Simulation summary

| compound | space group | case | functional | remark | result |
|---|---|---|---|---|---|
| AuCu3-type LuPd3 | - | - | RPBE + Boltzmann transport with electron-phonon scattering | the same calculation in r2SCAN missed its lab check | electron-phonon resistivity ρe-ph at T = 295 K 10.3 μΩ-cm; electron mean free path at 295 K, ρλ/ρph 13.2 nm |
| NaCl-type MgO with 1 Be substituted for Mg per 16 formula units | - | (111) film clamped to the lattice of VN, space group Cm, pseudocubic axes a ≤ b ≤ c | LDA | not checked against measurements; includes local shifts around the defects | average polar displacement of Mg along a 0.013 Å; mean Mg polar displacement ⟨ub⟩ 0.013 Å; mean polar displacement Δ_Mg along c 0.013 Å; P_ionic from formal oxidation states 9.3 μC/cm² |
| hydrogen interstitial defect in amorphous In-Ga-Zn oxide of metal composition In:Ga:Zn = 1:1:2 | - | charge -1, as a hydroxyl whose O is bonded to Ga at 1.92 Å, Zn at 2.08 Å, In at 2.55 Å, with the next O 2.0 Å from H | r2SCAN | a learned potential made the glass; this method's wavenumbers just missed their lab check | O-H stretching frequency in the harmonic approximation 3483 cm⁻¹; O-H bond length 0.979 Å; Bader atomic charge of H 0.60 e |
| electron-impact fragmentation of NbOBr2 gas into the cation NbOBr⁺ and the atomic anion Br⁻ | - | - | CCSD(T)//ωB97X-D3(BJ) | not checked against measurements; some of this molecule's thresholds have a large triples correction | minimum energy thermochemically required for the reaction at 0 K 8.73 eV |
| low-density a-InGaZnO4 (ρ = 4.75 g/cm³) | - | Ga atom (bonded to 4 O at 1.82 to 1.86 Å), defect-free, quenched sample 8 | r2SCAN with semicore states | such values missed their lab check; a learned potential made the glass | C_Q (e²qQ/h) of ⁷¹Ga -9.5 MHz |
| beta-Si3N4 | P63/m | interstitial Sb, in the lowest form on its migration path | r2SCAN | not checked against measurements | lowest principal value of the elastic dipole tensor for q = +1, EF = E_VBM (positive = expansive) 1.8 eV; intermediate principal value of the elastic dipole tensor (positive = expansive) for charge state +1, Fermi level at the VBM 17.5 eV; largest eigenvalue of the defect force-dipole tensor at charge +1, with the Fermi level at the valence band edge (positive when the defect expands the lattice) 17.5 eV |
| Br2 precursor or reactant on an unpassivated α-Al2O3(0001) surface | - | coverage 0.73 per nm², intact | r2SCAN+rVV10 | not checked against measurements | ΔE_ads (negative means binding) -0.77 eV |
| OH-terminated amorphous TiO2 (4.1 OH nm⁻²) | - | reaction MoCl5 → MoCl4* + Cl* at a full inhibitor layer of aniline (bound by aniline + OH* → C6H6N* + H2O; 2.7 per nm²), less one molecule per cell,, 1.46 nm² cell | rev-vdW-DF2//r2SCAN+rVV10 | not checked against measurements; one patch of a glass that a learned potential made | ETS − E(separated reactants) -0.49 eV; activation energy from the adsorbed state 1.06 eV; inhibitor-induced shift in transition-state energy (inhibited minus uninhibited surface, each at its best site) 0.62 eV; energy of the adsorbed products relative to the separated reactants -1.09 eV |
| the reaction Al(CH3CH(CH3)O)(C2H5)2* → Al(C2H5)2* + CH3CH(CH3)O* on Al-terminated γ-TiAl(110) | - | - | rev-vdW-DF2 | this method missed its lab check; a reactant or product has no intact minimum | forward activation barrier from the adsorbed reactant 0.78 eV; transition-state energy referenced to the vapor-phase reactant -1.26 eV |
| the gas-phase reaction MoO2Br2 + C6H5OH → MoO(OC6H5)(OH)Br2 | - | second reactant: a molecular model of a phenolic hydroxyl; surface modeled: an oxidised carbon mask, or a resist | r2SCAN-D4//ωB97X-D3(BJ) | not checked against measurements | ΔHr(T = 298 K) -37.7 kJ/mol |
| SiHCl2* dissociation to SiCl2* and H* on C54-phase TiSi2(131) with mixed Si/Ti termination (indexed with a < b < c) | - | - | RPBE//rev-vdW-DF2 | the barrier may be too low, as DFT didn't follow the whole path | forward activation barrier from the adsorbed reactant 0.57 eV |
| gaseous TaF4(OH) | - | name: tetrafluoro(hydroxo)tantalum | binary-encounter-Bethe (BEB) theory on Hartree-Fock orbitals with an ωB97M-V threshold | not checked against measurements; Hartree-Fock's electronic state may differ from DFT's | maximum total EI cross section 8.43 Å²; electron ionization (EI) cross-section peak energy 120 eV |
| bare monoclinic-phase HfO2 (-111) substrate | - | N atom (bonded to 2 C and Si, and to Hf of the surface) of intact adsorbed SiMe3(NMe2), coverage 0.76 per nm² | HSE06 ΔSCF on r2SCAN+rVV10 geometries | not checked against measurements | N 1s CLS (reference: N bonded to 2 C and 1 Si in gaseous TMSDMA) 0.68 eV |
| reaction Ru(cymene)* → Ru(cyclo[C(C(CH3)2)CHCHC(CH3)CHCH])* + H* on Ru(0001) | - | cymene: p-cymene | r2SCAN+rVV10//rev-vdW-DF2 | the same calculation in rev-vdW-DF2 missed its lab check | forward activation barrier from the adsorbed reactant 0.93 eV |
| MoOBr2 on a tetragonal MoSi2(110) surface terminated by both Mo and Si atoms | - | - | optB88-vdW//rev-vdW-DF2 | the same calculation in rev-vdW-DF2 missed its lab check on binding energies | Gibbs adsorption energy within the harmonic approximation at 200 °C and 10 Pa -3.27 eV; Gibbs adsorption energy within the harmonic approximation at 300 °C and 10 Pa -2.95 eV; Gibbs adsorption energy within the harmonic approximation at 400 °C and 10 Pa -2.64 eV |
| Pca2₁ HfO2 with 3.12% Mg on cation sites, compensated by vacancies on 1.56% of O sites | - | (111) film at 0% biaxial strain, one quasi-random Hf31MgO63 cell, uniform polarization reversal through the tetragonal structure | PBEsol | not checked against measurements; the tetragonal structure is distorted | barrier height for polarization switching 62.5 meV per formula unit; ΔE(reversed − initial), same dopant site occupancy 8.7 meV per formula unit; spontaneous polarization Ps (half the switched charge along c) 50.4 μC/cm² |